Simulation summary

Calculations on an O vacancy near the interface of SiO2 on the (0001) and (000-1) faces of 4H-SiC (3.4 Å into a-SiO2 from interface 1, SiO2/4H-SiC(0001) (Si face), 2 Si neighbors) with r²SCAN (remark: one site in one model; a metastable level in HSE06; the same calculation in HSE06 missed its lab check) yield a defect level (+2/+1) above E_V of 4H-SiC of 0.71 eV and a defect level (+1/0) above E_V of 4H-SiC of 0.23 eV.